First-principles data

At the MACE-MPA-0 (machine-learned potential) level, HfAu4Cd (C2/m) (remark: without LO-TO splitting) shows a highest optical phonon frequency at Γ of 149 cm^-1.